| Compound | Symmetry | System | Theory | Remark | Result |
|---|---|---|---|---|---|
| adatom of silicon on the Si-terminated (021) facet of TiSi2 (C49) | - | bulk-terminated surface | RPBE | the same calculation in r2SCAN missed its lab check on pure metals' adatoms; another, rearranged cut of this plane is lower; this ideal face wouldn't be stable in equilibrium | migration barrier (along [100]) 0.38 eV; migration barrier counted from the lowest metastable state on its path (along [100]) 0.08 eV |
| diffusion of the Co vacancy along the coincidence interface of B20 CoSi(001) with Ta-terminated WC-type TaN(0001) | - | 8:21 coincidence cell, rotation angle 0°, TaN strained by -0.5% and -1.5% | DFT-PBEsol | the same calculation in r2SCAN missed its lab check; an idealized interface; not relaxed in its magnetic state; the interface was relaxed in a higher electronic state | migration barrier (along [100]) 3.02 eV; migration barrier (along [010]) 3.06 eV |
| Zr adatom on the Al/Zr-terminated (10-11) surface of P6/mmm Zr4Al3 | - | as-cleaved surface cell kept, top atoms shifted to the lowest minimum found | DFT-PBEsol | the same calculation in r2SCAN missed its lab check on pure metals' adatoms; its lowest form is Zr on Al's site plus Al adatom | migration barrier (along [010]) 0.51 eV; activation energy of diffusion, formation plus migration (along [010], stoichiometric crystal at 300 °C) 1.49 eV; migration barrier counted from the lowest metastable state on its path (along [010]) 0.23 eV; migration barrier (across [010]) 1.75 eV; activation energy of diffusion, formation plus migration (across [010], stoichiometric crystal at 300 °C) 2.72 eV; migration barrier counted from the lowest metastable state on its path (across [010]) 1.46 eV |
| 4H-SiC | P63mc | Te migration by the vacancy mechanism, path: the lowest for long-range travel within one plane, on Si's site, paired with a vacancy of Si, charge -2 | DFT-r2SCAN | not checked against measurements | migration barrier 4.33 eV; migration volume (positive if pressure raises the barrier) 5.4 Å³; slope of the migration barrier with tensile biaxial strain in the (001) plane -209 meV/%; slope of the migration barrier with tensile strain under uniaxial stress along [100] (minimum over orientations) -137 meV/%; slope of the migration barrier with tensile strain under uniaxial stress along [100] (maximum over orientations) -10 meV/% |
| carbon | Fd-3m | N(i) diffusion, path: the lowest for long-range travel, charge 0 | DFT-r2SCAN | - | migration barrier 1.92 eV |
| CoSi2 | Fm-3m | Cu migration by the interstitial mechanism | PBEsol on r²SCAN geometries | not checked against measurements; a lower, disordered structure isn't counted | migration barrier (in all three dimensions) 2.95 eV; solution energy at the highest saddle (against bulk Cu) 3.47 eV; energy of the true interstitial above the lowest form, where it takes a host atom's site 0.26 eV; migration barrier as a true interstitial, never resting on a host atom's site 4.02 eV |
| diffusion of the Al vacancy in bulk corundum Al2O3 | - | charge -3 | DFT-PBEsol | not checked against measurements; no finite-size charge correction | migration barrier 2.13 eV |
| tungsten disilicide | I4/mmm | Ag(i) diffusion | PBEsol on r²SCAN geometries | not checked against measurements | migration barrier (within the (001) plane) 2.80 eV; upper bound on the migration barrier (in all three dimensions) 3.43 eV |
| Al surface vacancy on CsCl-structured NiAl(110) with mixed Al–Ni termination | - | bulk-terminated surface | RPBE | the same calculation in r2SCAN missed its lab check on pure metals' adatoms | migration barrier (along [001]) 1.07 eV; activation energy of diffusion, formation plus migration (along [001], stoichiometric crystal at 300 °C) 2.42 eV; migration barrier (across [001]) 1.67 eV; activation energy of diffusion, formation plus migration (across [001], stoichiometric crystal at 300 °C) 3.02 eV |
| β-silicon nitride | - | Sn(i) diffusion, path: the lowest for long-range travel along one line, charge +2 | DFT-r2SCAN | not checked against measurements | migration barrier 0.08 eV; migration volume (positive if pressure raises the barrier) 0.2 Å³; slope of the migration barrier with tensile biaxial strain in the (001) plane -11 meV/%; slope of the migration barrier with tensile strain under uniaxial stress along [100] -3 meV/% |
| W | Im-3m | W vacancy, in a larger cell of 250 sites | DFT-PBEsol | the same calculation in r2SCAN missed its lab check on diffusion in compounds, but not in pure metals | migration barrier 1.75 eV |
| Pd surface vacancy on Fe2P-structured Pd2Si(10-10) with mixed Pd–Si termination | - | lowest-energy termination, no surface reconstruction | RPBE | the same calculation in r2SCAN missed its lab check on pure metals' adatoms; the crystal distorts easily, so it may depend on the cell | migration barrier (along [001]) 0.51 eV; activation energy of diffusion, formation plus migration (along [001], stoichiometric crystal at 300 °C) 0.81 eV |
| zinc-blende SiGe | - | Zn(i) diffusion, an ordered alloy, path: the lowest for long-range travel, charge 0 | DFT-PBEsol | not checked against measurements | migration barrier 0.98 eV; migration volume (positive if pressure raises the barrier) 2.0 Å³; slope of the migration barrier with tensile biaxial strain in the (001) plane -13 meV/%; slope of the migration barrier with tensile strain under uniaxial stress along [110] (minimum over orientations) -54 meV/%; slope of the migration barrier with tensile strain under uniaxial stress along [110] (maximum over orientations) 42 meV/% |
| Si-site vacancy at the Si-terminated surface of the CrB-type ScSi(110) slab | - | lowest-energy termination, no surface reconstruction | RPBE | the same calculation in r2SCAN missed its lab check on pure metals' adatoms; uses lower magnetic states in which it wasn't relaxed; this ideal face wouldn't be stable in equilibrium | migration barrier (along [001]) 0.86 eV; activation energy of diffusion, formation plus migration (along [001], stoichiometric crystal at 300 °C) 1.15 eV |
| V adatom on the Si-terminated C40 VSi2(10-12) surface | - | lowest-energy termination, no surface reconstruction | RPBE | the same calculation in r2SCAN missed its lab check on pure metals' adatoms; a lower path may exist; uses lower magnetic states in which it wasn't relaxed; this ideal face wouldn't be stable in equilibrium | migration barrier (along [010]) 1.09 eV; activation energy of diffusion, formation plus migration (along [010], stoichiometric crystal at 300 °C) 2.27 eV; migration barrier counted from the lowest metastable state on its path (along [010]) 0.87 eV; migration barrier (across [010]) 1.42 eV; activation energy of diffusion, formation plus migration (across [010], stoichiometric crystal at 300 °C) 2.60 eV |
| diffusion of the Sc vacancy along the coincidence interface of Al3Sc(111) with Ta-terminated WC-type TaN(0001) | - | 1:4 coincidence cell, rotation angle 0°, TaN strained by -1.6% and -1.6% | DFT-PBEsol | the same calculation in r2SCAN missed its lab check; an idealized interface | migration barrier (along [10-1]) 3.21 eV; migration barrier (along [-12-1]) 3.21 eV; migration barrier in the easiest direction minus the bulk's -0.31 eV; migration barrier in the easiest direction minus the bulk's, plus the segregation energy -0.11 eV |
| orthorhombic nickel monosilicide | Pnma | Ni-vacancy-assisted migration of Ni-site Al, path: the lowest for long-range travel along one line | DFT-PBEsol | not checked against measurements | migration barrier 2.52 eV |
| molybdenum mononitride | Pnma | Ru(i) diffusion, a > c > b | DFT-r2SCAN | not checked against measurements; the perfect host can distort, which makes this less sure | migration barrier (along [010]) 2.53 eV; migration barrier (within the (001) plane) 2.67 eV; migration barrier (in all three dimensions) 2.75 eV; solution energy at the highest saddle (against bulk Ru) 9.88 eV |
| tantalum | Im-3m | Cu diffusion via vacancies, on the Ta sublattice, in a pair with one Ta vacancy | PBEsol on r²SCAN geometries | not checked against measurements | migration barrier (in all three dimensions) 1.04 eV; top of the highest hop in which the guest moves (above the lowest guest-vacancy pair) 1.04 eV; solute-vacancy binding energy (positive if they attract) 0.39 eV |
| Al3Zr | I4/mmm | Al-Zr divacancy, D023 structure | RPBE | the same calculation in r2SCAN missed its lab check on diffusion in compounds; a lower path may exist | migration barrier (in the basal plane) 2.05 eV; activation energy of diffusion, formation plus migration (in the basal plane, stoichiometric crystal at 300 °C) 4.76 eV; migration barrier counted from the lowest metastable state on its path (in the basal plane) 1.95 eV; migration barrier (along c) 2.70 eV; activation energy of diffusion, formation plus migration (along c, stoichiometric crystal at 300 °C) 5.41 eV; migration barrier counted from the lowest metastable state on its path (along c) 2.38 eV |
| tungsten mononitride | Pm-3m | Mn(i) diffusion | DFT-r2SCAN | not checked against measurements; a lower path may be missing | migration barrier (in all three dimensions) 5.77 eV; solution energy at the highest saddle (against bulk Mn) 5.65 eV |
| hafnium oxide | Pca2_1 | K(i) diffusion, path: the lowest for long-range travel along one line, charge +1 | DFT-HSE06 | not checked against measurements | migration barrier 1.65 eV |
| Si vacancy on Si-terminated fluorite NiSi2(111) | - | lowest-energy termination, no surface reconstruction | DFT-r2SCAN | this method missed its lab check on pure metals' adatoms; this ideal face wouldn't be stable in equilibrium | migration barrier 1.08 eV |
| RuAl | Pm-3m | Cu migration by the vacancy mechanism, on Al's site, paired with a vacancy of Al | DFT-r2SCAN | not checked against measurements; a structure wasn't relaxed in its final electronic state; an upper bound; activation energies built on it missed their lab check | migration barrier (in all three dimensions) 3.38 eV; top of the highest hop in which the guest moves (above the lowest guest-vacancy pair) 1.18 eV |
| diamond cubic Si | Fd-3m | Cl migration by the interstitial mechanism, path: the lowest for long-range travel, charge +1 | DFT-r2SCAN | - | migration barrier 1.85 eV |
| calcium monosilicide | Cmcm | Si self-interstitial (Si(i)) | DFT-PBEsol | the same calculation in r2SCAN missed its lab check on diffusion in compounds; a lower path may exist | migration barrier (along a) 0.33 eV; activation energy of diffusion, formation plus migration (along a, stoichiometric crystal at 300 °C) 2.77 eV; migration barrier (along b) 0.33 eV; activation energy of diffusion, formation plus migration (along b, stoichiometric crystal at 300 °C) 2.77 eV; migration barrier (along c) 0.11 eV; activation energy of diffusion, formation plus migration (along c, stoichiometric crystal at 300 °C) 2.55 eV |
| the Cu vacancy on fcc Cu(331) | - | in a larger cell of 180 sites, ideal cut | DFT-r2SCAN | this method missed its lab check on pure metals' adatoms | migration barrier (along [-110]) 0.63 eV; migration barrier (across [-110]) 1.26 eV |
| ZrN | Fm-3m | Co migration by the vacancy mechanism, on N's site, paired with a vacancy of N | PBEsol on r²SCAN geometries | not checked against measurements; activation energies built on it missed their lab check | migration barrier (in all three dimensions) 2.90 eV; top of the highest hop in which the guest moves (above the lowest guest-vacancy pair) 2.26 eV |
| Pt adatom on Al/Pt-terminated fluorite PtAl2(110) | - | bulk-terminated surface | DFT-r2SCAN | this method missed its lab check on pure metals' adatoms; this ideal face wouldn't be stable in equilibrium | migration barrier (along [-110]) 2.23 eV; migration barrier (across [-110]) 2.69 eV |
| ditantalum nitride | P-31m | Ru diffusion via vacancies, on the Ta sublattice, in a pair with one Ta vacancy | optB86b-vdW on r²SCAN geometries | not checked against measurements; activation energies built on it missed their lab check | migration barrier (within the (001) plane) 3.31 eV; upper bound on the migration barrier (in all three dimensions) 3.54 eV; top of the highest hop in which the guest moves (above the lowest guest-vacancy pair) 2.86 eV |
| rock-salt TaC | Fm-3m | H migration by the interstitial mechanism, path: the lowest for long-range travel | RPBE | not checked against measurements | migration barrier 0.34 eV; migration volume (positive if pressure raises the barrier) -0.9 Å³; slope of the migration barrier with tensile biaxial strain in the (001) plane 28 meV/%; slope of the migration barrier with tensile strain under uniaxial stress along [100] 12 meV/% |
| hafnium nitride | Fm-3m | Co diffusion via vacancies, on the N sublattice, in a pair with one N vacancy | optB86b-vdW on r²SCAN geometries | not checked against measurements; activation energies built on it missed their lab check | migration barrier (in all three dimensions) 2.94 eV; top of the highest hop in which the guest moves (above the lowest guest-vacancy pair) 2.83 eV |